Simulation summary

Formula, System, Theory, Density of states within about 0.4 eV of the Fermi level [states/eV per atom]
A15 Ta3Au, "substitutional Bi on the Ta site, 1/24 substitution", SG4, 0.973